* NbW2MoSe8 [Pmm2], +2% uniaxial strain along [001]: PBE (remark: doubtful: the average over energy may be far from the value at the Fermi level itself, and can even change the other way) density of states within about 0.4 eV of the Fermi level 0.268 states/eV per atom
* PbCaZr2O6 [I-42m]: LDA hole mass (harmonic mean over directions) 1.159 m_e